N trapped at a vacancy of Ti in TiSi2 [Cmcm] (N next to 3 Si and 1 Ti) was studied in r²SCAN+rVV10 on rescaled r²SCAN geometries (remark: not checked against measurements), where its interstitial N–vacancy binding energy without zero-point correction (positive = attractive) equals 1.07 eV and its trapping energy of interstitial nitrogen at the vacancy (positive if trapping is favourable, including r2SCAN zero-point energy) equals 1.07 eV.